Simulation summary

When ScAu2Bi [P4/mmm] is calculated with r2SCAN meta-GGA, the net magnetic moment μ is 0.0 Bohr magnetons per atom.
We ran r2SCAN meta-GGA on TlPb3SeS3 [Pm-3m] and found that its net magnetic moment μ is 0.0 Bohr magnetons per atom.